compound; system; functional; remark; Co 2p3/2 binding energy shift relative to the substrate peak [eV]
bare Co(0001); "surface Co atom (bonded to 9 Co, and to O of the adsorbate; 0.1 Å above the adsorbate-free surface's top heavy atom; one of 2 alike) beside the adsorbed product of the step OH* → O* + H* (earlier: OH is adsorbed alone), coverage 1.19 per nm²"; RPBE ΔSCF on r2SCAN+rVV10 geometries; "the product may have lower forms; about the mean of a spin-split line"; 0.03